Calculated properties

Compound  Symmetry  Method  E_f [eV per atom]
ScTi2Mn  F-43m  r2SCAN  -0.04
Zr2GeO6  P-1  r2SCAN  -3.09
SrNb2O5  Amm2  r2SCAN  -2.98
BiCuInSe4  P63/mmc  r2SCAN+rVV10  -0.44